Within rev-vdW-DF2 on r²SCAN+rVV10 geometries, one Cl2 molecule in a-SiCN:H with 21 at.% H (modeled as Si46N32C26H28) (most favorable site in one cell, center to nearest glass atom 1.98 Å before insertion, shortest contact after insertion 2.28 Å for Cl–H) (remark: not checked against measurements; the glass is a bond-switching model; for the intact gas, which may also react with the glass) is found to have a dissolution energy (referenced to the free gas, negative if favorable) of -0.53 eV.
Within r²SCAN on r²SCAN+rVV10 geometries, a Cl atom (bonded to Si, and to Hf of the surface) of intact adsorbed SiMe3Cl on amorphous HfO2 surface at a coverage of 6.7 OH per nm² (adsorbed at a surface density of 0.84 × 10¹⁴ per cm²) (remark: one small patch, and a learned potential made the glass) is found to have a ground-state QTAIM charge of Cl of -0.78 e, a q_Bader(Cl) with the core hole (hole charge included) of -0.02 e and an extra electrons in the adsorbate's Bader volumes with the core hole relative to the ground state (overestimate of charge transfer) of 0.09.
Within rev-vdW-DF2//r²SCAN+rVV10, the reaction O-H* + MoO2Cl2 → O-MoO2Cl* + HCl at a full inhibitor layer of HCOOH (bound by HCOOH + OH* → CHO2* + H2O; 4.5 per nm²) on a-Al2O3 with a surface OH coverage of 7.2 per nm² (simulation cell cross-section 1.11 nm²) (remark: not checked against measurements; one patch of a glass that a learned potential made; the slab has a lower form) is found to have a reaction energy from the separated reactants to the adsorbed products of 0.75 eV and an overall energy change of reaction from isolated reactants to isolated products of 0.58 eV.
Within PBEsol + Boltzmann transport, fcc Cu(111) roughened by a two-layer-high mound of about one monolayer of its own atoms (A = 89 Å² per surface cell) (remark: the same calculation in r2SCAN missed its lab check) is found to have a diffuse scattering fraction 1 - p (0 for specular scattering) of 0.821 and an excess resistivity × film thickness per surface, thick-film limit of 9.48 μΩ cm nm.